{"compound": "parkerite-type Ni3Bi2S2", "method": "DFT (r2SCAN)", "density of states at the Fermi level with spin-orbit coupling [per eV per atom]": 0.39}
{"compound": "MnTaO4", "space_group": "P2/c", "method": "r2SCAN+U shifted to the HSE06 gap", "n_b(589 nm)": 2.30, "refractive index along the a axis at 589 nm": 2.51, "c-axis refractive index at 589 nm": 2.58}